Computed values

Calculations on intermetallic Ba4Zn5Al [I4mm] with r2SCAN yield a μ_0M_s of 0.035 T and an electron spin polarisation at ε_F of 68 %.
Calculations on intermetallic CaNi5Ga7 [Imm2] with r2SCAN yield an imaginary part of the interband dielectric function at 0.5 eV of 94, an imaginary part of the interband dielectric function at 0.75 eV of 64, an imaginary part of the interband dielectric function at 1 eV of 47, an imaginary part of the interband dielectric function at 1.25 eV of 35, an imaginary part of the interband dielectric function at 1.5 eV of 25 and an imaginary part of the interband dielectric function at 2 eV of 14.